crystal, space group, case, theory, surface formation energy [J/m²]
perovskite CaNbO₃, -, (121) surface, r²SCAN+rVV10, 1.6
CuHg2GaSe4, I-42m, (001) surface, r²SCAN+rVV10, 0.3
Sc₅Te₈, C2/m, (001) surface, r²SCAN+rVV10, 0.6
Mn₃Co₄Al, Im-3m, (110) surface, r2SCAN, 2.4